{"formula": "SiO2/Si(110)", "case": "O vacancy (charge 0; 3.4 Å into the amorphous SiO2 from the interface; nearest its centre are Si at 1.2 Å, Si at 1.2 Å and O at 2.3 Å) in a stack", "xc": "PBEsol on HSE06 geometries", "remark": "atoms' shifts narrowly missed their lab check; one small model of the interface", "defect-induced Si 2p XPS binding energy shift in the initial-state approximation, averaged over 2 atoms located 1.2 Å from the center of the defect [eV]": -0.11, "initial-state O 1s core-electron binding energy shift (ΔCEBE) induced by the defect on one atom lying 2.3 Å from its centre, the lower in value of 2 classes at that radius [eV]": 0.03, "defect-induced O 1s BE shift without final-state effects (mean of 2 atoms 2.3 Å from the defect center, higher signed value of the 2 site types there) [eV]": 0.11, "defect-induced O 1s BE shift without final-state effects (mean of 2 atoms 2.4 Å from the defect center, lower signed value of the 2 site types there) [eV]": 0.05, "initial-state O 1s core-electron binding energy shift (ΔCEBE) induced by the defect on one atom lying 2.4 Å from its centre, the higher in value of 2 classes at that radius [eV]": 0.09, "defect-induced Si 2p XPS binding energy shift in the initial-state approximation, averaged over 2 atoms located 3.4 Å from the center of the defect [eV]": -0.04}